1. cubic PbCsF$_{3}$, -0.5% strain applied along the [001] axis: CHGNet 0.3.0+D3(BJ) (machine-learned potential) (remark: without LO-TO splitting) highest zone-center phonon frequency 205 cm⁻¹
2. SbB5N6 [Amm2]: GFN1-xTB (tight binding) (remark: without LO-TO splitting) highest zone-center phonon frequency 1544 cm⁻¹